{"formula": "Mg2Pt9Ga", "sg": "P4/mmm", "case": "neutral Ga-on-Mg antisite, 24-atom cell, from the pure elements", "xc": "r²SCAN-L", "remark": "doubtful: it includes the strain energy of another functional's geometry", "formation energy E_f [eV]": 0.63}
{"formula": "Ti2MnPt2PdAl2", "sg": "P-4m2", "case": "neutral Pt-on-Pd antisite, 32-atom cell, from the pure elements", "xc": "DFT-r2SCAN", "remark": "doubtful: it includes the strain energy of another functional's geometry", "formation energy E_f [eV]": -0.34}
{"formula": "Hf4ZrS6Se4", "sg": "P3m1, No. 156", "case": "neutral Se vacancy (site 4 of 4), 45-atom cell, from the pure elements", "xc": "r²SCAN+D3(BJ)", "formation energy E_f [eV]": 3.98}
{"formula": "SrRh2B2N", "sg": "I4/mmm, No. 139", "case": "neutral N vacancy, 30-atom cell, from the pure elements", "xc": "DFT-HSE06", "remark": "doubtful: it includes the strain energy of another functional's geometry", "formation energy E_f [eV]": 1.05}